First-principles data

charge-compensated Gd/Si co-doped polar orthorhombic ZrO2 (Pca2_1) with Gd on 12.5% and Si on 6.25% of cation sites and vacancies on 3.12% of O sites, stress-free, one quasi-random Zr26Gd4Si2O62 cell
functional: GGA-PBEsol
remark: not checked against measurements; the polar phase is strongly distorted; 4f levels left out
calculated E_gap (counting any defect levels): 3.78 eV

CH3NH* → CH2NH* + H* on Ru(0001)
functional: optB88-vdW//rev-vdW-DF2
remark: the same calculation in rev-vdW-DF2 missed its lab check
activation barrier relative to the adsorbed reactant: 0.60 eV